Computed values

compound, functional, result
film of cubic ZnS(110) on cubic SiGe(110), r²SCAN+rVV10 with HSE06 band edges, VBO (ZnS − SiGe) -2.05 eV; CBO (ZnS − SiGe) 0.343 eV
film of tetragonal Si3Ge(210) [diamond structure (310)] on tetragonal AgAlSe2(110), r²SCAN+rVV10 with HSE06 band edges, VBO (Si3Ge − AgAlSe2) 1.15 eV; CBO (Si3Ge − AgAlSe2) -0.333 eV
film of ilmenite-type CaSnO3(0001) on trigonal HfSe2(0001), r²SCAN+rVV10 with HSE06 band edges, VBO (CaSnO3 − HfSe2) -0.930 eV; CBO (CaSnO3 − HfSe2) 2.87 eV
P63/mmc ScAl3C3(0001) on P63/mmc InGaO3(0001), r²SCAN+rVV10 with HSE06 band edges, VBO (ScAl3C3 − InGaO3) 3.37 eV; CBO (ScAl3C3 − InGaO3) 0.800 eV
"film of rock-salt KH(100) on cubic BaSnO3(100), fit 3", r²SCAN+rVV10 with HSE06 band edges, VBO (KH − BaSnO3) -0.216 eV; CBO (KH − BaSnO3) 1.71 eV
"film of tetragonal Bi2OS2(001) on tetragonal Ba2SnO4(001), fit 2", r²SCAN+rVV10 with HSE06 band edges, VBO (Bi2OS2 − Ba2SnO4) 0.0919 eV; CBO (Bi2OS2 − Ba2SnO4) -3.39 eV
"P-3m1 CaMg2Sb2(0001) on R-3m Sb2Te2Se(0001), fit 2", r²SCAN+rVV10 with HSE06 band edges, VBO (CaMg2Sb2 − Sb2Te2Se) 0.376 eV; CBO (CaMg2Sb2 − Sb2Te2Se) 1.34 eV
film of rock-salt MgO(100) on tetragonal InGaAs2(001) [zincblende (100)], r²SCAN+rVV10 with HSE06 band edges, VBO (MgO − InGaAs2) -3.21 eV; CBO (MgO − InGaAs2) 2.93 eV
film of cubic MgAl2O4(110) on cubic ZnGa2O4(110), r²SCAN+rVV10 with HSE06 band edges, VBO (MgAl2O4 − ZnGa2O4) -0.301 eV; CBO (MgAl2O4 − ZnGa2O4) 2.55 eV
film of tetragonal MgF2(110) on hexagonal Al5C3N(0001), r²SCAN+rVV10 with HSE06 band edges, VBO (MgF2 − Al5C3N) -7.16 eV; CBO (MgF2 − Al5C3N) 0.175 eV
film of cubic LaAlO3(110) on rhombohedral TiNb3O6(10-11), r²SCAN+rVV10 with HSE06 band edges, VBO (LaAlO3 − TiNb3O6) -2.98 eV; CBO (LaAlO3 − TiNb3O6) 0.539 eV
film of rhombohedral LaAlO3(11-20) on monoclinic Cu2GeS3(010), r²SCAN+rVV10 with HSE06 band edges, VBO (LaAlO3 − Cu2GeS3) -3.47 eV; CBO (LaAlO3 − Cu2GeS3) 0.548 eV
film of loellingite FeAs2(010) on rhombohedral InGaZnO4(11-20), r²SCAN+rVV10 with HSE06 band edges, VBO (FeAs2 − InGaZnO4) 1.56 eV; CBO (FeAs2 − InGaZnO4) -0.105 eV
film of tetragonal BaTe3(001) on cubic BaSnO3(100), r²SCAN+rVV10 with HSE06 band edges, VBO (BaTe3 − BaSnO3) 0.716 eV; CBO (BaTe3 − BaSnO3) -0.486 eV
film of cubic NaCl(100) on rhombohedral Sr3P2O8(0001), r²SCAN+rVV10 with HSE06 band edges, VBO (NaCl − Sr3P2O8) -0.839 eV; CBO (NaCl − Sr3P2O8) -1.69 eV
"film of hexagonal CdSe(10-10) on monoclinic YTaO4(11-1), fit 2", r²SCAN+rVV10 with HSE06 band edges, VBO (CdSe − YTaO4) 2.25 eV; CBO (CdSe − YTaO4) -1.93 eV